- cubic CsRb2CrH6 (space group Fm-3m, No. 225): hybrid DFT (HSE06) calculated band gap 4.39 eV
- monoclinic Ce5SmN6 (space group C2/m, No. 12): DFT (r2SCAN) electrons per atom (filled shells, Ce 5d) 1.6, band centre from the Fermi level (filled shells, Ce 5d) -2.81 eV, electrons per atom (filled shells, Ce 4f) 1.0, band centre from the Fermi level (filled shells, Ce 4f) -0.99 eV, electrons per atom (filled shells, Sm 5d) 1.5, band centre from the Fermi level (filled shells, Sm 5d) -2.62 eV
- NaFeGe2O6 pyroxene: r²SCAN+U nearest neighbours (Ge–O) 1.73 Å, nearest neighbours (Fe–O) 1.94 Å, nearest neighbours (Na–O) 2.41 Å
- Sr2MnAlS5 (space group P1): DFT (r2SCAN) largest spin moment within a sphere 3.67 μB, best other order less best altermagnet -86 meV per magnetic atom
- hexagonal Ca2Au3Ga6 (space group P-62m, No. 189): DFT (r2SCAN) field gradient Vzz (Ca) -0.57 ×10²¹ V/m², field gradient's asymmetry (Ca) 0.00, quadrupole coupling size (Ca) 0.560 MHz, highest NQR line (Ca) 0.120 MHz
- rhombohedral CaLaAsTe (space group R3m, No. 160): hybrid DFT (HSE06) calculated least direct gap 1.94 eV, calculated band gap with spin-orbit coupling 1.06 eV, calculated least direct gap with spin-orbit coupling 1.85 eV
- trigonal CsFe3(SeO3)2F6 (space group P-3m1, No. 164): r²SCAN+U electron mass (in the ab plane) 42 m_e
- MgHf2Mo (space group P4/mmm): DFT (r2SCAN) colour CIELAB (L*) 75, colour CIELAB (a*) 4, colour CIELAB (b*) 2, colour CIELAB (C*) 4
- RhZnGe (space group I4/mmm): DFT (r2SCAN) field gradient Vzz (Ge) -5.94 ×10²¹ V/m², field gradient's asymmetry (Ge) 0.00, quadrupole coupling size (Ge) 28.1 MHz, highest NQR line (Ge) 4.69 MHz
- monoclinic Rb3NpGe2O8 (space group C2/m, No. 12): r²SCAN+U electrons per atom (filled shells, Ge 4s) 0.5, band centre from the valence band top (filled shells, Ge 4s) -6.98 eV, electrons per atom (filled shells, Ge 4p) 1.0, band centre from the valence band top (filled shells, Ge 4p) -4.00 eV, electrons per atom (filled shells, O 2p) 4.9, band centre from the valence band top (filled shells, O 2p) -2.42 eV
- monoclinic Ba3Sn2P4 (space group P21/c, No. 14): r²SCAN+rVV10 mean Bader basin volume (Ba) 28.6 Å³, mean Bader basin volume (Sn) 24.2 Å³, mean Bader basin volume (P) 35.5 Å³
- CsNa2PuF6 (space group R3): hybrid DFT (HSE06) calculated band gap 3.78 eV